DFT results

AlCd<sub>2</sub>NaSe<sub>4</sub> [I-42m]
functional: r2SCAN + SOC
spin splitting of the valence band: 0.00 meV
linear-in-k valence-band spin-splitting parameter: 0.11 eV Å
conduction-electron spin splitting: 0.00 meV

Ga<sub>2</sub>Ni<sub>5</sub>Pt<sub>2</sub> [C2/m]
functional: r²SCAN
net spin moment: 0.23 μB/atom

Na<sub>2</sub>RbSe<sub>4</sub>Ta [I-42m]
functional: r2SCAN+rVV10
electron effective mass: 1.20 m_0

Ag<sub>5</sub>SnZn<sub>2</sub> [I4/mmm]
functional: r²SCAN
average Bader volume of Ag: 18.1 Å^3
average Bader volume of Zn: 14.7 Å^3
average Bader volume of Sn: 19.2 Å^3